Simulation summary

With r2SCAN+rVV10, we obtain for a lone palladium adatom at a close-packed Pd(100) step (remark: this method missed its lab check on metal adatoms; the slab's magnetism may be an artefact) an adsorption energy at the step's foot, from the free atom (negative if bound) of -4.105 eV.

Calculations on a single Bi adatom at a close-packed step of Au(100) with DFT (PBEsol) (remark: the same calculation in r2SCAN+rVV10 missed its lab check on metal adatoms) yield an adsorption energy at the step's foot, from the free atom (negative if bound) of -3.902 eV.